First-principles data

low-density a-InGaZnO$_4$ (ρ = 4.75 g/cm³), In atom (bonded to 5 O; to 6 O without the defect; 2.52 Å from the defect) at an O vacancy (charge 0; the missing O was bonded to 3 In and 1 Ga; nearest metals In at 2.0 Å, Ga at 2.0 Å, In at 2.2 Å, In at 2.5 Å and Zn at 3.5 Å)
functional: r2SCAN
remark: not checked against measurements; a learned potential made the glass; with the core hole its sign may differ
initial-state In 1s binding-energy shift (relative to its element's mean in the defect-free film): 0.03 eV
initial-state In 1s binding-energy shift (relative to the same atom without the defect): 0.23 eV